Computed values

Ga4Te2SeS (space group P3m1, no. 156), +1.2% biaxial strain in the (0001) plane by PBEsol+D3(BJ) → E(ε) − E(0) 1.937 meV/atom, mean in-plane normal stress in the tension-positive convention 1.099 GPa
Tl2CdSnTe4 (space group I-42m), -1.5% uniaxial strain along [110] by MACE-MPA-0 (machine-learned potential) → E(ε) − E(0) 0.581 meV/atom, applied uniaxial stress (σ > 0 for tension) -0.354 GPa
hexagonal silver oxide, +3% biaxial strain in the (0001) plane by PET-MAD-S 1.6 (machine-learned potential) → E(ε) − E(0) 6.136 meV/atom, mean in-plane normal stress in the tension-positive convention 2.170 GPa
ZrHfSi2O8 (space group I-4m2, no. 119), -1% biaxial strain in the (110) plane by PET-OMat-S (machine-learned potential) → E(ε) − E(0) 2.246 meV/atom, mean in-plane normal stress in the tension-positive convention -3.263 GPa